Simulation summary

Compound & Space group & System & Theory & Remark & Result & expt. \\
\hline
monoclinic GaAl$_{2}$PSb$_{2}$ & Cm & substitutional As on the P site (AsP), sublattice concentration 1/6 & r²SCAN+SOC & - & computed widest gap near the Fermi level 0.958 eV; computed gap between filled and empty levels 0.958 eV & - \\
tetragonal Cs$_{2}$NaFeBr$_{6}$ & I4/mmm & neutral Br vacancy (VBr), periodic cell with 30 atoms & HSE & not the ground state; doubtful & computed widest gap near the Fermi level 0.747 eV & - \\
ferroelectric orthorhombic HfO$_{2}$ & - & substitutional H on the O site (HO) (4-fold site), with 6.25% hydrogen & GGA-PBEsol & - & computed widest gap near the Fermi level 3.371 eV; computed gap between filled and empty levels 0.081 eV & undoped HfO2 (monoclinic, P21/c): band gap = 6.0 eV (approximate) \\
InGa4AlN6 & R3 & neutral In-on-Ga antisite (site 1 of 2), 24-atom cell & HSE & - & computed widest gap near the Fermi level 2.902 eV; computed gap between filled and empty levels 2.902 eV & - \\